MACE-MPA-0 (machine-learned potential) gives BaAuSn3 (I4mm) (-3% biaxial strain in the (001) plane, other dimensions held) a strain energy E_s of 19.11 meV/atom and a mean in-plane normal stress in the tension-positive convention of -3.701 GPa.

HSE12 predicts that Hf2Si (dihafnium silicide) (I4/mcm) has an atomic volume of 18.7 Å³ per atom.

LAK predicts that K2CaH4 (I4/mmm) (remark: doubtful) has a directionally averaged hole effective mass (harmonic mean) of 2.622 mₑ.

SG4 predicts that Pt5CuSi (P4/mmm) has a D(E) averaged from about 0.2 eV below to about 0.2 eV above E_F of 0.804 states/eV per atom, a G_H of 83.65 GPa, a Young's modulus E in the Hill approximation of 225.4 GPa, an elastic stiffness coefficient c11 of 332.7 GPa, an elastic stiffness coefficient c12 of 219.6 GPa and an elastic stiffness coefficient c13 of 198.6 GPa.